Simulation summary

When MgGaSe2Br (space group P3m1, No. 156) is calculated with DFT-r2SCAN, the ε_elec from r2SCAN is 5.08.

We ran r2SCAN+D4 on P2Br2Cl5 (space group R3, No. 146) and found that its magnetic moment per atom is 0.00 μB/atom.

We ran DFT-r2SCAN on TiCrIr2B2 (space group P-62m, No. 189) and found that its formation enthalpy is -0.66 eV atom⁻¹.

We ran DFT-r2SCAN on Li6GaSi (space group Cm) and found that its formation enthalpy is -0.26 eV atom⁻¹.

When NaFeAs (space group P4/nmm, No. 129) is calculated with DFT-r2SCAN, the crystal density is 4.51 g cm⁻³, the decomposition energy ΔEd (compound minus competing phases) is -63 meV atom⁻¹ and the cohesive energy per atom is 3.28 eV atom⁻¹.

We ran DFT-r2SCAN on Pd2Pb (space group Pnma, No. 62) and found that its bulk modulus B is 117 GPa.

We ran DFT-r2SCAN on BaPdAs2 (space group Cmcm) and found that its atomic volume is 28.4 Å^3/atom.

When GaCr2WO8 (space group Imm2, No. 44) is calculated with r2SCAN+U, the crystal density is 6.59 g cm⁻³ and the decomposition energy ΔEd (compound minus competing phases) is 26 meV atom⁻¹.

When Ba4CeMn3O12 (space group R-3m, No. 166) is calculated with r2SCAN+U, the spin polarisation of the current along its most favourable direction is 0.0 %, the maximum altermagnetic spin splitting is 0.00 eV and the average altermagnetic spin splitting is 0.000 eV.

When Be2MnF6 (space group I-42m, No. 121) is calculated with r2SCAN+U (remark: the magnetic order is undecided), the magnetic moment per atom is 0.00 μB/atom.

When SrMnTc2O6 (space group Pmc21, No. 26) is calculated with r2SCAN+U, the crystal density is 6.21 g cm⁻³ and the decomposition energy ΔEd (compound minus competing phases) is 54 meV atom⁻¹.

When CsScTiO4 (space group P21/m) is calculated with r2SCAN+rVV10, the shear modulus is 32 GPa and the E is 84 GPa.